Crystal  Symmetry  Method  Volume per atom [Å³ per atom]
BaAuMg2Si  I4mm  r²SCAN  24